DFT results

The reaction O-H* + HfCp(NMe2)3 → O-Hf(C5H5)(NMe2)2* + HNMe2 (HfCp(NMe2)3 = (cyclopentadienyl)tris(dimethylamido)hafnium) at a full inhibitor layer of benzotriazole (bound by benzotriazole + OH* → C6H4N3* + H2O; 4.2 per nm²) on a-HfO$_2$ (6.7 OH/nm²) (1.19 nm² cell, gas at 10 Pa) was studied in transition-state theory on r2SCAN+rVV10 (remark: not checked against measurements; a surface atom is drawn up, over an unknown barrier; from a constrained structure, not a true saddle; one patch of a glass that a learned potential made; with estimated vibrations), where its log10 of the first-order rate constant for reaction of the adsorbed species, in s⁻¹, at 250 °C equals -34.8.